HfSnS2Se2 [P3m1], Cl_Se (site 2 of 4), 1 out of 16 by r2SCAN+D3(BJ) (remark: doubtful) -> length of lattice vector c 24.28 Å
gamma-cupric molybdate, Fe_Cu (site 1 of 3), 1 out of 6 by HSE06 hybrid DFT (remark: doubtful) -> largest local spin magnetic moment μ_spin 3.751 μB
Ta6Zn7 [R-3m] by r2SCAN+SOC -> density of states within about 0.4 eV of the Fermi energy 0.502 states/eV per atom
CoCuAl2 [Fm-3m] by SevenNet-0 (machine-learned potential) -> K_0 149 GPa